Calculated properties

According to HISS, interstitial H in amorphous In2O3 (in cells of 150 atoms) (S3 (150-atom structural model)) (remark: a learned potential made the glass; the activation energy is too high, to judge by measurements on In-Ga-Zn oxides) has a long-range migration barrier from the deepest site (charge +1) of 1.38 eV.